Ba$_3$W$_2$O$_9$ (space group No. 167), Ir$_{\mathrm{W}}$ center, 1 out of 4 | PBE0 (remark: doubtful) | theoretical widest band gap in the vicinity of the Fermi level: 3.318 eV
(10$\bar{1}$1) ScCr$_6$Ge$_6$ surface (space group No. 191), 3.8 Å thick film | HISS | density of states N(E) averaged over approximately E$_F$ ± 0.2 eV: 0.256 states/eV per atom
PdPtIn2F12 (space group C2/m) | PBEsol+DMFT | largest persistent d-electron local moment in the paramagnet: 1.820 μB | largest equal-time local magnetic moment of any d shell: 1.865 μB
Ta$_2$FeB$_2$ (space group No. 127), C$_{\mathrm{B}}$ center, 1 out of 12 | r2SCAN meta-GGA | substitution energy E$_{sub}$: 1.07 eV
Mg5Zn (space group R32), Hg substituting for Zn, 1 in 8 | DFT (PBEsol) (remark: doubtful) | density of states N(E) averaged over approximately E$_F$ ± 0.4 eV: 0.333 states/eV per atom
Be$_2$Zn$_3$Se$_5$ (space group No. 160), Be$_{\mathrm{Zn}}$ (q = 0) center (site 2 of 3), 40-atom simulation cell, with respect to the elemental phases | optB88-vdW (remark: doubtful: it includes the strain energy of another functional's geometry) | ΔE$_f$: -0.47 eV
WMo$_2$VTe$_8$ (space group No. 1), Te$_{\mathrm{Mo}}$ (q = 0) center (site 2 of 2), supercell size: 24 atoms | HSE06 hybrid DFT (remark: doubtful) | net spin magnetic moment per cell: 1.809 μB | largest local magnetic moment (spin contribution): 1.945 μB
NiWO4 (space group P2/c), (010) surface, 5.6 Å film | DFT (PBEsol) (remark: not the ground state) | E$_{vac}$ − E$_{VBM}$: 7.18 eV
Si9C (space group I-4), neutral Si vacancy (site 1 of 3), 30-atom cell | LAK | theoretical widest band gap in the vicinity of the Fermi level: 0.267 eV | theoretical energy separation between the highest filled and lowest empty states: 0.232 eV
(110) Sc$_5$Sb$_4$S surface (space group No. 139), 11.4 Å thick film | HSE03 | density of states N(E) averaged over approximately E$_F$ ± 0.2 eV: 0.221 states/eV per atom
(10$\bar{1}$0) PdNiSn$_2$ surface (space group No. 164), 3.5 Å thick film | BEEF-vdW (remark: doubtful: it includes the strain energy of another functional's geometry) | surface energy γ: 0.98 J m-2
(100) CaMgCu surface (space group No. 129), 16.9 Å thick film | DFT-LDA (remark: doubtful: it includes the strain energy of another functional's geometry) | surface energy γ: 0.85 J m-2
D019 Ti3In (space group P63/mmc), Zr substituting for In, 16.7% Zr | DFT (PBEsol) | density of states N(E) averaged over approximately E$_F$ ± 0.4 eV: 1.241 states/eV per atom
Pt$_3$Ni$_2$Al (space group No. 65) | r2SCAN meta-GGA (remark: doubtful) | V/N: 13.5 A^3/atom
(100) Ti$_2$TaNi$_2$Al$_5$ surface (space group No. 127), 12.9 Å thick film | DFT (PBEsol) | surface energy γ: 1.77 J m-2
Mo$_2$Rh$_3$Co$_3$ (space group No. 187), Au$_{\mathrm{Co}}$ center, 1 out of 9 | PBEsol+DMFT | largest persistent d-electron local moment in the paramagnet: 0.511 μB | largest equal-time local magnetic moment of any d shell: 1.802 μB
alpha-nickel molybdate | BLYP (remark: doubtful: it includes the strain energy of another functional's geometry) | formation energy from the elements: -1.68 eV/atom; vs expt.: formation enthalpy = -251.3 kcal/mol (298 K)
Hg$_2$GeSe$_4$ (space group No. 82), Li$_{\mathrm{Hg}}$ center (site 2 of 2), 1 out of 10 | HSE06 hybrid DFT | theoretical widest band gap in the vicinity of the Fermi level: 1.388 eV | theoretical energy separation between the highest filled and lowest empty states: 0.000 eV; vs expt.: undoped Hg2GeSe4 (low-temperature tetragonal, I-4): band gap = 1.17 eV
Sr$_2$Zr$_2$Sb$_2$OF$_2$ (space group No. 139), F$_{\mathrm{i}}$ (q = 0) center, supercell size: 36 atoms | DFT (PBEsol) | density of states N(E) averaged over approximately E$_F$ ± 0.4 eV: 0.283 states/eV per atom
(100) Cu$_2$In$_2$Sb surface (space group No. 12), 17.2 Å thick film | TASK | electron work function: 3.95 eV
Ba$_3$SiO$_5$ (tribarium silicate) (space group No. 140), Ni$_{\mathrm{Si}}$ center, 1 out of 4 | DFT (PBEsol) | net spin magnetic moment per cell: 4 μB | largest local magnetic moment (spin contribution): 1.831 μB
LaFeSi$_3$ (space group No. 107) | DFT (PBEsol) | density of states N(E) averaged over approximately E$_F$ ± 0.2 eV: 0.442 states/eV per atom | shear modulus (VRH average): 75.36 GPa | aggregate Young's modulus Y (VRH): 187.7 GPa | C$_{11}$: 219.9 GPa | C$_{12}$: 62.62 GPa | C$_{13}$: 80.80 GPa
Sr4Au2N (space group I4/mmm), (100) surface, 12.6 Å film | DFT (PBEsol) | surface energy γ: 0.49 J m-2
PtAu$_7$ (space group No. 225), v$_{\mathrm{Pt}}$ (q = 0) center, Au-rich environment, 32 atoms per supercell | DFT (PBEsol) | ΔE$_f$: 0.91 eV
K3Na2I5 (space group Immm), (010) surface, 3.4 Å film | HSE06 hybrid DFT | theoretical VBM–CBM gap: 4.73 eV
(10$\bar{1}$0) Y$_2$ZrRh$_3$ surface (space group No. 164), 12.2 Å thick film | r2SCAN meta-GGA | surface energy γ: 1.39 J m-2
triclinic bismuth tantalate, C$_{\mathrm{O}}$ center (site 2 of 8), x_C = 6.25% | DFT (PBEsol) | net spin magnetic moment per cell: 2 μB
TaMoC$_2$ (space group No. 143), Zr$_{\mathrm{Ta}}$ center (site 1 of 3), 1 out of 9 | SCAN | density of states N(E) averaged over approximately E$_F$ ± 0.4 eV: 0.299 states/eV per atom
TaCl$_3$Br (space group No. 71), S$_{\mathrm{Br}}$ center, 1 out of 8 | rVV10 | theoretical energy separation between the highest filled and lowest empty states: 0.517 eV
PtPdV$_6$Ge$_4$ (space group No. 6) | HISS | density of states N(E) averaged over approximately E$_F$ ± 0.4 eV: 0.362 states/eV per atom
(010) Y$_4$N$_2$S$_2$Se surface (space group No. 12), 3.8 Å thick film | HISS | E$_{vac}$ − E$_{VBM}$: 6.44 eV
In$_3$Ga$_3$P$_5$As (space group No. 6) | HSE06 hybrid DFT | theoretical widest band gap in the vicinity of the Fermi level: 1.252 eV | theoretical energy separation between the highest filled and lowest empty states: 1.252 eV